Computed values

[r²SCAN] Hf1 Mn8 Ti2 Zn1 in Cm, No. 8, (001)-oriented surface: γ_surf = 1.77 J/m2
[r²SCAN] Cu1 Te4 Ti2 in Fd-3m, No. 227, (100)-oriented surface: γ_surf = 0.37 J/m2
[r²SCAN] K4 O4 Pb1 in P-1, No. 2, (011)-oriented surface: γ_surf = 0.38 J/m2
[r²SCAN] Y3CuTe5 in Cmcm, (011) surface: γ_surf = 0.39 J/m2
[r²SCAN] Nb1 Ni1 Si1 in Cmcm, No. 63, (010)-oriented surface: γ_surf = 2.52 J/m2
[r²SCAN] scheelite-type ScVO4, (101)-oriented surface: γ_surf = 0.93 J/m2
[r²SCAN] NaBaAlWO6 in P1, (001) surface (remark: may be polar): γ_surf = 0.97 J/m2
[r²SCAN] Fe3 Ni24 Si5 in Pm-3m, No. 221, (111)-oriented surface: γ_surf = 2.10 J/m2
[r²SCAN] Ba1 F2 H1 Mn1 O2 P1 Sm2 in R3m, No. 160, (01-15)-oriented surface (remark: may be polar): γ_surf = 0.74 J/m2
[r²SCAN] Nb4Mn8Sn3Ge in Pm-3m, (100) surface: γ_surf = 1.47 J/m2
[r²SCAN] B2 Be2 H11 Li1 in I-4, No. 82, (110)-oriented surface: γ_surf = 0.01 J/m2
[r²SCAN] Na2O in Fm-3m, (111) surface: γ_surf = 0.42 J/m2